Computed values

Within OFR2, Ta2NbIr3Ga3 (Ama2) (remark: doubtful: it includes the strain energy of another functional's geometry) is found to have a total energy minus that of the Amm2 configuration in which 0% of pairs are unlike of -0.078 meV/atom.